First-principles data

An inhibitor layer of methanesulfonic acid (bound by MeSO3H + OH* → CH3SO3* + H2O) on amorphous SiO2 with 4.1 OH/nm² (supercell area of 1.45 nm²) was studied in rev-vdW-DF2//r²SCAN+rVV10 (remark: r2SCAN+rVV10 missed its lab check on layers' densities and losses; one patch of a glass that a learned potential made; the slab has a lower form), where its saturated surface coverage, with filling stopped when sites run out or the energy gain per further molecule is more than 0.7 eV below that of the first equals 3.4 molecules per nm².